[PET-OMat-S (machine-learned potential)] SnSe₃ (P4/mmm, No. 123): lowest ω_opt(Γ) (< 0 if imaginary) = 47.68 cm⁻¹
[r2SCAN] calcium selenate (CaSeO₄) (I4₁/amd, No. 141): theoretical band gap = 4.50 eV